Computed values

At the PBE+D3(BJ) level, MoSnS2Se2 (space group P3m1) (biaxially strained by +0.8% in the (0001) plane) shows a mean density of states in a window of roughly ±0.2 eV centred on EF of 0.234 states/eV per atom, a ΔE vs. the undeformed cell of 1.390 meV atom⁻¹ and an avg. in-plane stress (+ = tension) of 1.264 GPa. At the r2SCAN level, V4CN3 (space group P3m1) (at 3 GPa) shows a mean density of states in a window of roughly ±0.2 eV centred on EF of 0.654 states/eV per atom.